DFT results

ordered In$_{0.5}$Al$_{0.5}$Sb in R3m, +2% (0001) biaxial strain by DFT-PBEsol => lowest optical phonon at the zone centre (negative if imaginary) 39.92 cm⁻¹
CS2 in P42/mnm, at 0.5 GPa by r2SCAN+D3(BJ) => lowest optical phonon at the zone centre (negative if imaginary) 63.67 cm⁻¹
C$_4$Te$_6$ in P2$_1$/c, at a pressure of 2 GPa by rVV10 => lowest optical phonon at the zone centre (negative if imaginary) 31.16 cm⁻¹
4H-Ge in P63/mmc, +4.5% shear strain between [0001] and [11-20] by MACE-MPA-0 (machine-learned potential) => lowest optical phonon at the zone centre (negative if imaginary) 56.19 cm⁻¹
Ni$_3$Co$_4$Ga in P4/mmm by MACE-MPA-0 (machine-learned potential) => lowest optical phonon at the zone centre (negative if imaginary) 124.3 cm⁻¹
CsCrSe$_2$ in R-3m by WC => lowest optical phonon at the zone centre (negative if imaginary) 61.83 cm⁻¹
V$_2$TiMoS$_8$ in Pmm2 by rVV10 => lowest optical phonon at the zone centre (negative if imaginary) 26.11 cm⁻¹
Sc$_2$S$_2$Se in R3m by rev-vdW-DF2 => lowest optical phonon at the zone centre (negative if imaginary) 77.79 cm⁻¹
K4Cu2AsSb in Amm2 by PET-OMAD-S (machine-learned potential) => lowest optical phonon at the zone centre (negative if imaginary) 59.85 cm⁻¹
C$_{12}$H$_{16}$Cl$_4$N$_2$O$_6$Pt in P-1 by PET-MAD-S 1.6+D3(BJ) (machine-learned potential) => lowest optical phonon at the zone centre (negative if imaginary) 37.35 cm⁻¹
Al$_6$GaP$_4$As$_3$ in R3m by PET-OMAD-S (machine-learned potential) => lowest optical phonon at the zone centre (negative if imaginary) 41.25 cm⁻¹
PtPd2Au in P4/mmm by DFT-HSE06 => lowest optical phonon at the zone centre (negative if imaginary) 76.02 cm⁻¹